First-principles data

At the PBE0-D3(BJ)//ωB97X-D3(BJ) level, the homogeneous gas-phase protolytic reaction between SiH2Cl2 and HN(CH3)2 producing SiHCl2N(CH3)2 and H2 shows an enthalpy change of the reaction at 298 K of -64.4 kJ/mol.